- Bi2S2Se in R3m: rev-vdW-DF2 density 6.911 g/cm³, mean distance to the nearest neighbour 2.842 Å, lattice constant a 4.076 Å, lattice constant c 28.11 Å, mean distance from the Bi site to its 6 nearest neighbours 2.898 Å
- zinc-blende NbN in F-43m, at 1.5 GPa: r2SCAN meta-GGA density 6.668 g/cm³, mean distance to the nearest neighbour 2.052 Å, shortest distance from Nb to another atom 2.052 Å; vs measured: NbN (phase not stated) at ambient pressure: density 8.4 g/cm³ (298 K)
- AgAuGeO2 in C2/c: r2SCAN meta-GGA density 8.507 g/cm³, mean distance to the nearest neighbour 1.997 Å, lattice constant a 7.887 Å, lattice constant b 9.098 Å, lattice constant c 5.657 Å, β of the conventional cell 128.0 °
- Al4Ni3Ru2Ta in P4mm: r2SCAN meta-GGA density 8.524 g/cm³, mean distance to the nearest neighbour 2.537 Å, lattice constant a 2.984 Å, lattice constant c 14.60 Å, mean distance from the Ta site to its 14 nearest neighbours 2.820 Å
- L21 Fe2MnSi, ε_biax = +3% in the (001) plane: DFT (PBEsol) density 7.449 g/cm³, mean distance to the nearest neighbour 2.418 Å, shortest distance from Mn to its first shell of neighbours 2.418 Å, longest distance from Mn to its first shell of neighbours 2.418 Å, strain normal to the (001) plane -3.915 %
- ScGa2Sb3As6 in P3m1: r2SCAN+D3(BJ) density 4.850 g/cm³, mean distance to the nearest neighbour 2.574 Å, lattice constant a 3.986 Å, lattice constant c 24.86 Å, mean distance from the Sc site to its 4 nearest neighbours 2.593 Å
- Cs4AsI in Imma: r2SCAN meta-GGA density 3.461 g/cm³, mean distance to the nearest neighbour 3.662 Å, lattice constant a 12.69 Å, lattice constant b 17.68 Å, lattice constant c 12.55 Å
- V6GaFe in Pm-3: r2SCAN meta-GGA density 6.977 g/cm³, mean distance to the nearest neighbour 2.357 Å, lattice constant a 4.682 Å, mean distance from the Fe site to its 12 nearest neighbours 2.602 Å